DFT results

PBEsol on rescaled r2SCAN geometries predicts that one additional Br atom incorporated in an amorphous WSi₂ matrix (one amorphous cell, energetically most favourable site, W 2.50 Å, W 2.57 Å, Si 2.77 Å nearby, zero-point energy excluded) (remark: not checked against measurements; the glass itself settled at a site, which makes this unsure; a site's energy may be too low, if the glass itself settled; a most stable site has a host atom moved to another place, and a lower one may have been missed; a learned potential made the glass) has an E_sol (most stable site, per atom, vs. Br₂ gas) of 1.52 eV. PBEsol on rescaled r2SCAN geometries gives an extra C atom in amorphous Ta36Si14N50 (in one cell, at the most stable site, with nearby atoms Si 1.91, Ta 2.08, Ta 2.15, Ta 2.28 Å away, without zero-point energy) (remark: not checked against measurements; a cell of the glass isn't fully settled; a most stable site has a host atom moved to another place, and a lower one may have been missed; a learned potential made the glass) a lowest-energy-site solution energy per atom vs. diamond of 0.28 eV. DFT-r2SCAN gives an extra N atom in amorphous Ta50N32O18 (in one cell, at the most stable site, with nearby atoms Ta 1.98, Ta 2.01, Ta 2.10, Ta 2.16 Å away, without zero-point energy) (remark: not checked against measurements; a site's energy may be too low, if the glass itself settled; a most stable site has a host atom moved to another place, and a lower one may have been missed; a learned potential made the glass) an E_sol (most stable site, per atom, vs. N₂ gas) of -2.32 eV. RPBE on rescaled r2SCAN geometries predicts that an extra O atom in amorphous Ti35Si22N43 (in one cell, at the most stable site, with nearby atoms Si 1.63, Ti 2.02, Ti 2.14 Å away, without zero-point energy) (remark: not checked against measurements; a most stable site has a host atom moved to another place, and a lower one may have been missed; a learned potential made the glass) has an incorporation energy per atom at the most stable site (triplet O₂ gas reference) of -3.79 eV.